Crystal & Symmetry & System & Functional & Remark & Result \\
\hline
La2ZnVO6 & R-3 & neutral V-on-La antisite, 30-atom cell & r²SCAN+rVV10 & - & net spin moment of the cell 5 μB; largest spin moment on one atom 1.769 μB \\
PdNb2S6 & C2/m & neutral niobium vacancy (V_Nb), 27-atom supercell, referenced to the pure elements & r2SCAN & doubtful: it includes the strain energy of another functional's geometry & defect formation energy 6.79 eV \\
Rb3Cd2Cl7 & I4/mmm & (001) surface, 13.1 Å film & vdW-DF3-opt1 & - & calculated band gap 2.36 eV \\
IrSn2 & Fm-3m & tungsten replacing tin (W_Sn), 1/16 substitution & r2SCAN & - & density of states within about 0.4 eV of the Fermi level 0.345 states/eV per atom \\
Ca3AuIn3Ge2(10-10) surface & P-62m & 6.3 Å thin film & vdW-DF2 & doubtful: it includes the strain energy of another functional's geometry & surface energy 0.55 J/m² \\
BaCaGa2Si2 & P63/mmc & neutral silicon antisite on the gallium site (Si_Ga), 36-atom supercell & HSEsol & - & density of states within about 0.4 eV of the Fermi level 0.309 states/eV per atom \\
AgGeSeS2 & C2/m & two-dimensional (2D) nanosheet, 1L nanosheet & LDA & - & density of states within about 0.2 eV of the Fermi level 0.552 states/eV per atom \\
RhIn2 & I4/mcm & neutral boron at an interstitial site (B_i), 24-atom supercell & HSE06 & - & density of states within about 0.4 eV of the Fermi level 0.366 states/eV per atom \\